Simulation summary

SrB2C2 in P4/mbm, dilute Cu solute
functional: r2SCAN meta-GGA
solution energy of Cu: 2.91 eV
E_sol(Cu) at the solubility limit: 2.99 eV
ΔV_rel(Cu): 7.2 Å3
solution enthalpy difference (at saturation minus from the element): 0.08 eV

Mg2Ni3Ge in R-3m
functional: r2SCAN meta-GGA
elastic shear modulus: 74 GPa
Young's modulus: 187 GPa

cubic lanthanum trihydride in Pm-3m
functional: HSE06 hybrid DFT
magnetization M: 0.00 μ_B/atom

hexagonal indium nitride in P63mc
functional: r²SCAN+rVV10
theoretical density: 6.91 g/cc
formation energy with respect to competing phases: 9 meV per atom
cohesive energy: 3.86 eV/atom
experiment: InN (wurtzite, P63mc): density 6.88 g/cm³ (300 K), cohesive energy 3.99 eV per atom

rhombohedral Ca12Y18ZnGe18 in R-3m
functional: r2SCAN meta-GGA
bulk elastic modulus: 60 GPa

La2SiON2Cl2 in I-4
functional: r2SCAN meta-GGA
theoretical direct band gap: 3.85 eV

orthorhombic ZrGeSi in Cmcm, (041)-oriented surface
functional: r2SCAN meta-GGA
surface energy per unit area: 1.43 J m-2

orthorhombic Ni2GaSi3 in C2221
functional: r2SCAN meta-GGA
theoretical density: 5.79 g/cc
formation energy with respect to competing phases: 65 meV per atom
cohesive energy: 4.67 eV/atom
density of states at the Fermi level: 0.15 per eV per atom

NaTl3Ag2Mg2Hg2S10 in C222, neutral Ag vacancy
functional: r2SCAN meta-GGA
change in net magnetic moment per vacancy: 0.00 μ_B

orthorhombic SrSnGe in Pnma
functional: r²SCAN+rVV10
magnetization M: 0.00 μ_B/atom

orthorhombic gallium oxide in Pnma
functional: r2SCAN meta-GGA
magnetization M: 0.00 μ_B/atom

orthorhombic AlZr6N4 in Cmcm
functional: r2SCAN meta-GGA
theoretical density: 6.61 g/cc
formation energy with respect to competing phases: 51 meV per atom
cohesive energy: 6.68 eV/atom
density of states at the Fermi level: 0.37 per eV per atom

orthorhombic AgCuGaAlS4 in P2221
functional: r²SCAN+rVV10
volume per atom: 19.7 Å³/atom

tetragonal CsAgI2 in P4/nmm
functional: r²SCAN+rVV10
theoretical direct band gap: 2.34 eV

cubic Lu2Sc2C3 in I213, (100)-oriented surface
functional: HSE06, as a correction to r²SCAN+rVV10
ionization energy of the lowest-energy surface (HSE06): 3.40 eV
EA (HSE06): 2.30 eV

tetragonal MgAl2SnN4 in P-421c
functional: r2SCAN meta-GGA
volume per atom: 12.1 Å³/atom